DFT results

| Compound | Space group | System | Method | Atomic volume [Å3/atom] |
|---|---|---|---|---|
| BrIKRb | P4/mmm, tetragonal | +2.4% biaxial strain in the (001) plane | revPBE+D3 | 49.7 |